Calculated properties

At the r²SCAN+rVV10 level, the (101) surface of HgInAlS4 [I-4] shows a specific surface energy of 0.66 J/m^2.
At the the study of doping limits (r²SCAN, against HSE06's band edges) level, NdBi2O4Cl [P4/mmm] shows a CBM energy minus n-type Fermi-level pinning energy of -0.47 eV and a p-type pinning energy relative to the VBM of 1.05 eV.
At the r²SCAN level, the TaLaSi3(10-13) surface [P63/mmc, no. 194] shows a specific surface energy of 1.57 J/m^2.
At the r²SCAN level, Zn2Pd2Ba [Fddd, no. 70] shows a net spin moment of 0.00 μB/atom.
According to r²SCAN, LaNiZn4 [P-6m2] has an E_form of -0.35 eV/atom.
At the r²SCAN level, CuPt2B [Cmcm, no. 63] shows a G of 63 GPa and a Young's modulus of 172 GPa.
According to r²SCAN, NbInSrBaO6 [F-43m, no. 216] has an O vacancy formation energy E_vac at the surface of 3.01 eV.
According to r²SCAN+rVV10, HfSr2S4 [Pbam, no. 55] has a volume per atom of 24.6 Å³ per atom.
At the r²SCAN+rVV10 level, Sn4P2S [R-3m, no. 166] shows a volume per atom of 23.6 Å³ per atom.
According to r²SCAN+rVV10, SnGe2As3 [P-3m1, no. 164] has a D_calc of 6.57 g/cm³, an energy above the convex hull of competing phases of 130 meV per atom, an atomisation energy per atom of 3.40 eV/atom and a DOS at E_F of 0.29 per eV per atom.
At the r²SCAN level, the Sn2Pd2Ce(103) surface [P21/m, no. 11] shows a specific surface energy of 0.99 J/m^2.
According to r²SCAN+rVV10, the (112) surface of Ca5Ge2N6 [C2/c] has a specific surface energy of 1.28 J/m^2.
According to r²SCAN, a neutral N vacancy defect in Sc2YN3 [C2/m, no. 12] has a change in total supercell magnetisation on introducing a vacancy of 0.00 μ_B.
At the r²SCAN+U level, MnCoSb2O6 [C2/c, no. 15] shows a G of 52 GPa and a Young's modulus of 129 GPa.
At the r²SCAN+rVV10 level, ordered BeGeAs0.5P1.5 [C2, no. 5] shows a G of 68 GPa and a Young's modulus of 162 GPa.
According to r²SCAN, the Ga2Nb3(111) surface [P4/mbm, no. 127] has a work function Φ of 4.26 eV.